| Crystal | Symmetry | Method | Electron effective mass m* [mₑ] |
|---|---|---|---|
| Na3Ba2NpO6 | C2/m | DFT (r2SCAN) | 11.00 |